crystal  system  theory  remark  result
thermal ALD of IrSi on Si-terminated IrSi(011) (axes b < a < c) from Ir(CH2CHCH2)(CO)3, then SiHCl3, then H2  doses: 10 Pa for 2 s then 100 Pa for 10 s then 100 Pa for 10 s, with 5 s purges  a mean-field microkinetic model on r2SCAN+rVV10//rev-vdW-DF2 (worse than guessing on published processes)  this model missed its lab check; growth from the precursor alone may be false; the model has no sink for the precursor's carbon, so any that stays limits growth; no growth of IrSi, with solid SiO2 favoured; that may be false, as this functional puts deposition too far uphill  net Ir growth per cycle (100 °C) 0.00 atoms/nm²; net Si growth per cycle (100 °C) 0.00 atoms/nm²
Ir grown by thermal ALD on Ir(111) from alternating pulses of (EtCp)Ir(CO)2 and HCHO  doses: 10 Pa for 2 s then 100 Pa for 10 s, with 5 s purges  a mean-field microkinetic model on rev-vdW-DF2 (worse than guessing on published processes)  this model missed its lab check; the precursor already loosens a ligand as it lands; the model has no sink for the precursor's carbon, so any that stays limits growth; no growth of Ir, with solid C favoured; that may be false, as this functional puts deposition too far uphill  net Ir growth per cycle (200 °C) 0.041 atoms/nm²